DFT results

r²SCAN on HSE06 geometries predicts that the N–Zn complex (N_O–Zn_i) in zinc oxide (ZnO) (charge +2, spin 1/2, about C1 symmetry, nucleus: Zn with 4 O at 1.92 to 2.26 Å, 1 N at 2.11 Å and 5 Zn at 2.48 to 2.65 Å, part of the defect, 2.11 Å from the atom with the most spin) (remark: the sign means little, as η is near 1) has a ⁶⁷Zn quadrupolar coupling constant CQ of 16.2 MHz.
HSE06 predicts that a vacant Zn site (Va_Zn) in IGZO (InGaZnO4) (P2/m, no. 10) (Ga and Zn ordered in rows, charge +1, spin 1/2, about C1 symmetry, nucleus: Zn with 5 O at 1.95 to 2.21 Å, 2.87 Å from the atom with the most spin) (remark: the state is in doubt) has a ⁶⁷Zn quadrupolar coupling constant CQ of 30.3 MHz, an EFG asymmetry (Vxx − Vyy)/Vzz of 0.25, a spin-up minus spin-down electron count in the atom's Voronoi cell of 0.011 electrons, a l = 1 component of the spin population in the atom's PAW sphere of 0.003 electrons and a d contribution to the site's PAW-sphere spin magnetisation of 0.007 electrons.